{"compound": "amorphous SiO2 with 4.1 OH per nm²", "system": "band of the Si-O stretch of OH bonded to Si (mixed with the motion of the slab's own bonds; bend of OH bonded to Si; the higher in wavenumber of 2 such; 2 modes per cell) at the reacting site before the step O-H* + O-SiMe2(NMe2)* → (O)2SiMe2* + HNMe2 (earlier: SiMe2(NMe2)2 binds at O-H and loses NMe2 as HNMe2), 1.5 nm² cell", "method": "GGA-PBEsol", "remark": "not checked against measurements; one small patch, and a learned potential made the glass; rough, from few k-points", "total in-plane IR intensity per cell (both components added) [km/mol]": 330}
{"compound": "γ-InSe", "system": "interstitial W (Wᵢ), μi = μi(pure element) for every species", "method": "r2SCAN+rVV10 with HSE06 band edges", "remark": "a lower state may be missing; not checked against measurements", "midgap formation energy [eV]": 4.69, "favoured charge state with the Fermi energy at the middle of the band gap [e]": 0.00}
{"compound": "adsorbate-free W(110) surface", "system": "ordered monolayer of the carboxylic acid C7H6O2 (R-COOH → RCOO* + ½ H2, R = phenyl), surface density 3.54 molecules per nm², 1 in each cell", "method": "BEEF-vdW on rev-vdW-DF2 geometries", "remark": "not checked against measurements; a carboxylate has bent over, and binds through its carbon too", "grafting energy per molecule from the vapour onto the ungrafted surface (favourable when negative) [eV]": -1.92}
{"compound": "gaseous RuBr3", "system": "name: ruthenium tribromide", "method": "ωB97X-D3(BJ)", "q_Hirshfeld(Ru) [e]": 0.40, "minimum Hirshfeld charge on a single Br atom [e]": -0.16, "most positive Hirshfeld charge on a single Br atom [e]": -0.08, "spin population (Hirshfeld) of the ruthenium atom": 2.32, "minimum Br atomic spin population (Hirshfeld)": 0.22, "highest Hirshfeld atomic spin density on any Br atom": 0.23}
{"compound": "electron-impact dissociative attachment of SiCl₂(AsH₃) gas forming SiCl(AsH₃) and Cl⁻", "method": "r2SCAN-D4//ωB97X-D3(BJ)", "remark": "not checked against measurements", "thermochemical threshold at 0 K [eV]": 0.55}
{"compound": "monoclinic HfO₂", "system": "substitutional Mn on the Hf site (Mn_Hf), charge +1, spin 2, about C1 symmetry, nucleus: Mn with 6 O at 1.84 to 2.07 Å, part of the defect and with the most spin", "method": "HSE06 hybrid DFT", "remark": "transition-metal guests' couplings missed their lab check; the ground state is unsure; the orbital term is left out, and may be large", "⁵⁵Mn isotropic hyperfine coupling constant [MHz]": -95.7, "A_aniso(⁵⁵Mn) (A∥ = A_iso + 2A_aniso) [MHz]": 2.85}
{"compound": "non-polar orthorhombic (Pbcn) HfO2 with La on 6.25% of the cation sites and W on 3.12% of the cation sites", "system": "stress-free, one quasi-random Hf29La2WO64 cell", "method": "r2SCAN+rVV10", "effective coordination of O atoms": 2.8, "d_mean(O), bond length [Å]": 2.078}
{"compound": "gaseous W(tBu)F5", "system": "name: (tert-butyl)pentafluorotungsten", "method": "ωB97X-D3(BJ)", "center-to-ligand W-C separation [Å]": 2.151, "shortest W–F bond length (central atom to ligand) [Å]": 1.855, "longest centre–ligand distance r_max(W–F) [Å]": 1.861, "minimum C-W-F angle [deg]": 80, "largest angle subtended at W by C and F [deg]": 148, "F-W-F bond angle (min.) [deg]": 80}
{"compound": "Cu", "space_group": "Fm-3m", "system": "Mg-Cl pair (Mg on Cu's site and Cl on Cu's site), 108-site supercell", "method": "RPBE on rescaled r2SCAN geometries", "remark": "not checked against measurements; only an order of magnitude, with no vibrational entropy", "log₁₀ K_pair at 100 °C (dilute-limit equilibrium ratio of pair concentration to the product of isolated-solute concentrations, all per host atom)": 4.1, "log₁₀ K_pair at 400 °C (dilute-limit equilibrium ratio of pair concentration to the product of isolated-solute concentrations, all per host atom)": 2.8}
{"compound": "Al₂O₃", "space_group": "R3̄c, rhombohedral", "system": "corundum structure, uniaxial tension along [21̄1̄0], all other stress components relaxed", "method": "r2SCAN meta-GGA", "remark": "this method missed its lab check; in r2SCAN an instability sets in before the peak", "ideal tensile strength (ITS, first local maximum in true stress) [GPa]": 42.2, "σ_ideal/E": 0.097}
{"compound": "gas-phase reaction Si(OCH3)3(CH2CH2CH3) + Si(O)(OSiH3)3 → Si(OCH3)3(CH2CH2CH2) + Si(OH)(OSiH3)3", "system": "second reactant: a molecular model of a non-bridging oxygen, which is an Si-O radical; surface modeled: silica", "method": "PW6B95-D3(BJ)//ωB97X-D3(BJ)", "remark": "not checked against measurements", "ΔH‡ (298 K, doublet path, vs. separated reactants) [kJ mol⁻¹]": -37.7}
{"compound": "aqueous cleavage of the Si-N bond of Si(NH2)2F-NHSiH3 (a cluster model of silicon nitride) by H2O2 (keeping its O-O bond)", "system": "extra explicit waters: 3, etchant: 1 M, mechanism: associative", "method": "PBE0-D3(BJ)/SMD//B3LYP-D4", "remark": "this method missed its lab check; in ωB97M-V/SMD it lies below a neighboring minimum, so is no barrier from that side; a structure keeps a stray imaginary mode", "ΔG of TS2 vs. separated reactants (H transfer, 25 °C) [kJ mol⁻¹]": 37.6}
{"compound": "Ru/Si-terminated CsCl-structured RuSi(110) with adsorbed cyclo[CH₂CH₂CH₂CHCHCH]", "method": "optB88-vdW//rev-vdW-DF2", "remark": "the same calculation in rev-vdW-DF2 missed its lab check", "ΔEf [CH₄(g)/H₂(g) reference] [eV]": 4.86}
{"compound": "SiGe (F-43m) with Sb on 1.56% of the Ge sites (3.7×10²⁰ cm⁻³)", "system": "ordered alloy, periodic array of neutral dopants, at the undoped r2SCAN lattice, no spin-orbit coupling", "method": "HSE06 on r2SCAN geometries", "remark": "not checked against measurements", "dopant-induced VB edge shift (host-core reference) [eV]": -0.021, "valence-band-edge spectral weight after doping [%]": 100, "Sb contribution to the valence band maximum [%]": 1.1, "energy shift of the bottom of the conduction band on doping, with the cores of the host atoms lined up [eV]": -0.043, "fraction of spectral weight preserved at the conduction band edge [%]": 99, "atom-projected weight of Sb at the conduction band edge EC [%]": 2.7}
{"compound": "gas-phase reaction VO(NH2)3 → VO(NH2)2 + NH2", "method": "a collision-limit estimate on r2SCAN-D4//PBE0-D3(BJ)", "remark": "not checked against measurements", "log10 of the upper-bound first-order rate constant (s⁻¹) in the high-pressure limit at 200 °C": -16.2, "log10 of the upper-bound first-order rate constant (s⁻¹) in the high-pressure limit at 300 °C": -10.2, "log10 of the upper-bound first-order rate constant (s⁻¹) in the high-pressure limit at 400 °C": -6.1}
{"compound": "reaction cyclo[C(CH(CH3)2)CHCHC(CH3)(O)CHCH]* → cymene* + O* on Ru(10-15)", "system": "cymene: p-cymene", "method": "r2SCAN+rVV10//rev-vdW-DF2", "remark": "not checked against measurements", "surface reaction energy ΔE, each adsorbate in its own cell [eV]": -1.47}
{"compound": "3-monolayer MoSe₂ film with AbA–BcB–CaC stacking order", "system": "sites labeled bottom to top, uppercase for anions and lowercase for cations", "method": "HSE06 on r2SCAN+rVV10 geometries", "remark": "not checked against measurements", "layer 2 character of the conduction-band minimum (bottom layer = 1) [%]": 0.00, "layer 3 character of the conduction-band minimum (bottom layer = 1) [%]": 0.00}
{"compound": "isolated neutral Li–Zn diatomic system", "system": "energies in the center-of-mass system, classical scattering by the repulsive branch of the lowest state identified", "method": "scalar-relativistic Hartree-Fock", "remark": "not checked against measurements", "diffusion cross section at 100 eV [Å²]": 1.59, "diffusion cross section at 300 eV [Å²]": 0.792, "diffusion cross section at 1000 eV [Å²]": 0.314, "diffusion cross section at 3000 eV [Å²]": 0.121}
{"compound": "clean (100) surface of MgO", "system": "O atom (bonded to C, and to Mg of the surface; O-C 1.24 Å, O-surface Mg 2.10 Å) of intact adsorbed W(CO)6, areal coverage of 0.71 per square nanometer", "method": "PBEsol ΔSCF on r2SCAN+rVV10 geometries", "remark": "its lab check passed, but had no case like this", "O 1s core ionization energy (relative to the vacuum level of the surface with no adsorbate, calibrated using one experimental peak) [eV]": 535.89, "ΔEB(O 1s) relative to the substrate line [eV]": 1.85}
{"compound": "zinc-blende AlAs", "system": "substitutional Si on the Al site (Si_Al), defect charge of +1", "method": "HSE06 hybrid DFT", "direction-independent on-site spring constant k of silicon [eV/Å²]": 12.8}
{"compound": "Al₃Sc", "space_group": "Pm3̄m, cubic", "system": "Au diffusion by exchange with a vacancy, on the Al sublattice, in a pair with one Al vacancy", "method": "r2SCAN meta-GGA", "remark": "not checked against measurements; activation energies built on it missed their lab check", "migration energy for three-dimensional diffusion [eV]": 1.10, "energy of the highest solute–vacancy exchange transition state above the lowest-energy solute–vacancy pair [eV]": 1.10}
{"compound": "non-crystalline In–Ga–Zn oxide with [In]:[Ga]:[Zn] = 2:2:1", "system": "O atom (bonded to 1 In, 1 Ga and 2 Zn; 3.38 Å from the defect) at interstitial H (charge +1; as a hydroxyl; nearest metals Ga at 2.4 Å, Zn at 2.5 Å, Ga at 2.5 Å, Ga at 2.8 Å and In at 2.9 Å)", "method": "HSE06 on r2SCAN geometries", "remark": "such values missed their lab check; a learned potential made the glass; includes a lasting rearrangement of the glass", "¹⁷O QCC (C_Q) [MHz]": 3.66}
{"compound": "β-Si₃N₄", "space_group": "P6₃/m, hexagonal", "system": "substitutional Au on the Si site (Au_Si), total spin moment of 1 μB in the -2 charge state and 0 μB in the -3 charge state", "method": "DD-r2SCAN", "(2-/3-) triple acceptor level above the valence band [eV]": 4.01, "(2-/3-) triple acceptor level below the conduction band [eV]": 2.95}
{"compound": "the aqueous cleavage of the Si-N bond of SiH3-NHSiH3 (a cluster model of hydrogen-rich nitride or polysilazane) by H3PO4", "system": "3 further explicit waters, etchant at 1 mol/L, direct path with no adduct", "method": "ωB97M-V/C-PCM//B3LYP-D4", "remark": "this method missed its lab check; the change with temperature is unreliable; ωB97M-V's Si-N barriers are far below those from measured etch rates", "log10 of the reaction rate per bond in 1/s from the Eyring equation at 80 °C with 1 M etchant": 3.0, "log10 of the reaction rate per bond in 1/s from the Eyring equation at 160 °C with 1 M etchant": 3.0}